Computed values

transition-state theory on HSE06-D3(BJ)//r²SCAN+rVV10 predicts that the reaction Ru(C5H5)* + H2 → RuH* + CpH on methylated amorphous SiO2 (a model of SiOCH), with 2.8 Si-CH3 and 1.4 OH per nm², carrying the product of O-H* + RuCp2 → O-Ru(C5H5)* + CpH (cell footprint 1.45 nm², gas pressure set to 10 Pa) (remark: not checked against measurements; a lower path may exist; a spin crossing wasn't calculated; its electronic state is in doubt; one patch of a glass that a learned potential made; the product can fall back, so it assumes a further step that takes 1 s; the slab may have a lower form; with estimated vibrations) has a log10 of the net rate per site in s⁻¹ at 150 °C, ignoring competing reactions of -11.3, a log10 of the net rate per site in s⁻¹ at 250 °C, ignoring competing reactions of -11.2, a log10 of the net rate per site in s⁻¹ at 350 °C, ignoring competing reactions of -11.2 and a log10 of the net rate per site in s⁻¹ at 450 °C, ignoring competing reactions of -11.1.